formula  case  functional  remark  result
amorphous phase of TeO₂  reaction Te-O + H2O → Te-OH + H-O of one molecule with one Te-O bond, at the saddle point for breaking a typical 1.86 Å bond between the Te under attack (4 O neighbors) and the leaving O (2 Te neighbors, bond angle 156°)  r2SCAN+rVV10  a learned potential made the glass; other bonds change too  imaginary wavenumber with the rest of the glass held still 145 cm-1; distance from the attacked Te to the leaving O 2.01 Å; distance from the attacked Te to the molecule's O 2.36 Å; distance from the molecule's O to the transferred H 1.58 Å; distance from the leaving O to the transferred H 1.00 Å
p-OSG (SiCOH) with 2 CH3 per 3 Si (cell composition Si₂₇C₁₈O₄₅H₅₄)  reaction Si-CH3 + HBr → Si-Br + CH4 of one molecule with one Si-CH3 bond, in the TS for one 1.84 Å bond picked for low TS energy, with 3 O and 1 C on the attacked Si and 3 H and 1 Si on the leaving C, whose other bonds make 111°, 111° and 112° with the reacting bond  r2SCAN+rVV10  the glass is a bond-switching model  imaginary wavenumber with the rest of the glass held still 196 cm-1; distance from the attacked Si to the leaving C 2.28 Å; distance from the attacked Si to the molecule's Br 3.03 Å; distance from the molecule's Br to the transferred H 2.13 Å; distance from the leaving C to the transferred H 1.19 Å
amorphous phase of GeSe  reaction Ge-Se + H2 → Ge-H + H-Se of one molecule with one Ge-Se bond, at one 2.48 Å bond picked for a low transition state, with the attacked Ge bonded to 2 Se and 2 Ge, and the leaving Se to 2 Ge at an angle of 86° to the bond, at the transition state  r2SCAN+rVV10  a learned potential made the glass  imaginary wavenumber with the rest of the glass held still 146 cm-1; distance from the attacked Ge to the leaving Se 4.27 Å; distance from the attacked Ge to the molecule's attacking H 1.96 Å; distance from the molecule's attacking H to the transferred H 0.82 Å; distance from the leaving Se to the transferred H 2.13 Å
amorphous ZnSnO3  reaction Zn-O + H2 → Zn-H + H-O of one molecule with one Zn-O bond, at one 2 Å bond picked for a low transition state, with the attacked Zn bonded to 4 O, and the leaving O to 1 Zn and 2 Sn at angles of 102° and 117° to the bond, at the transition state  r2SCAN+rVV10  a learned potential made the glass; other bonds change too; reducing the cations instead may be far more favourable  imaginary wavenumber with the rest of the glass held still 605 cm-1; distance from the attacked Zn to the leaving O 2.96 Å; distance from the attacked Zn to the molecule's attacking H 1.67 Å; distance from the molecule's attacking H to the transferred H 0.93 Å; distance from the leaving O to the transferred H 1.33 Å
organosilicate glass (SiCOH) with CH2 as a quarter of its bridges (modelled as Si32C16O48H32)  reaction Si-C + CH3OH → Si-OCH3 + H-C of one molecule with one Si-C bond, at one 1.86 Å bond picked as typical, with the attacked Si bonded to 2 O and 2 C, and the leaving C to 2 H and 2 Si at angles of 108°, 110° and 118° to the bond, at the transition state  r2SCAN+rVV10  the glass is a bond-switching model  imaginary wavenumber with the rest of the glass held still 958 cm-1; distance from the attacked Si to the leaving C 2.30 Å; distance from the attacked Si to the molecule's O 1.90 Å; distance from the molecule's O to the transferred H 1.27 Å; distance from the leaving C to the transferred H 1.31 Å
Si₄₀C₄₄H₆₀ model of a-SiC:H at 42 at% H  reaction Si-Si + HBr → Si-Br + H-Si of one molecule with one Si-Si bond, at one 2.31 Å bond picked as typical, with the attacked Si bonded to 1 H, 2 C and 1 Si, and the leaving Si to 2 C and 2 Si at angles of 103°, 113° and 114° to the bond, at the transition state  r2SCAN+rVV10  the glass is a bond-switching model; other bonds change too; the highest of 2 saddles  imaginary wavenumber with the rest of the glass held still 841 cm-1; distance from the attacked Si to the leaving Si 2.52 Å; distance from the attacked Si to the molecule's Br 2.96 Å; distance from the molecule's Br to the transferred H 2.00 Å; distance from the leaving Si to the transferred H 2.01 Å
H-free a-SiO_xC_y with 9 at.% C (cell composition Si₄₂C₁₀O₆₄)  reaction Si-O + HBr → Si-Br + H-O of one molecule with one Si-O bond, transition state for one representative 1.67 Å bond, attacked Si coordinated to 3 O and 1 C, leaving O coordinated to 2 Si at 131° to that bond  r2SCAN+rVV10  the glass is a bond-switching model  imaginary wavenumber with the rest of the glass held still 67 cm-1; distance from the attacked Si to the leaving O 1.95 Å; distance from the attacked Si to the molecule's Br 2.77 Å; distance from the molecule's Br to the transferred H 2.02 Å; distance from the leaving O to the transferred H 1.00 Å
amorphous phase of Hf₂Si₂O₅N₂  reaction Hf-O + NH3 → Hf-NH2 + H-O of one molecule with one Hf-O bond, at one 2.33 Å bond picked as typical, with the attacked Hf bonded to 5 O and 2 N, and the leaving O to 1 Si and 2 Hf at angles of 87° and 108° to the bond, at the transition state  r2SCAN+rVV10  a learned potential made the glass; other bonds change too; the attacked bond doesn't fully break  imaginary wavenumber with the rest of the glass held still 433 cm-1; distance from the attacked Hf to the leaving O 2.82 Å; distance from the attacked Hf to the molecule's N 2.28 Å; distance from the molecule's N to the transferred H 1.44 Å; distance from the leaving O to the transferred H 1.07 Å